Task: estimate the HSE06 on r2SCAN geometries result for an O atom (bonded to 2 Ga and 1 Zn; 3.16 Å from the defect) at an O vacancy (charge +2; the missing O was bonded to 1 In, 1 Ga and 2 Zn; nearest metals Ga at 2.4 Å, In at 2.5 Å, Zn at 2.5 Å, Zn at 2.8 Å and Ga at 3.2 Å) in low-density a-InGaZnO<sub>4</sub> model with ρ = 5.53 g·cm⁻³ (remark: such values missed their lab check; a learned potential made the glass).
Answer: quadrupole coupling C_Q of ¹⁷O 5.63 MHz